Simulation summary

According to LAK on r2SCAN geometries, an O atom (bonded to 2 In and 1 Ga at 1.93 to 2.14 Å) in amorphous InGaO_x (In/Ga = 3/1) (sample 4, generated by quenching, no defect introduced) (remark: such values missed their lab check; a learned potential made the glass) has a ¹⁷O QCC (C_Q) of 5.38 MHz.